First-principles data

r2SCAN+rVV10 predicts that C<sub>12</sub>H<sub>11</sub>NO<sub>3</sub> (space group P-1) has an electrons per atom (filled shells, N 2p) of 3.7 and a band centre from the valence band top (filled shells, N 2p) of -4.56 eV.
DFT (r2SCAN) predicts that ZrVGa<sub>2</sub> (space group Pnma) has an electrons per atom (filled shells, Ga 4p) of 2.3 and a band centre from the Fermi level (filled shells, Ga 4p) of -3.16 eV.
DFT (r2SCAN) gives La<sub>3</sub>Ni<sub>2</sub>Si<sub>2</sub> (space group Immm) an electrons per atom (filled shells, Si 3p) of 3.1 and a band centre from the Fermi level (filled shells, Si 3p) of -2.16 eV.
DFT (r2SCAN) gives NiGaSi (space group P4/nmm) an electrons per atom (filled shells, Si 3p) of 2.8 and a band centre from the Fermi level (filled shells, Si 3p) of -4.53 eV.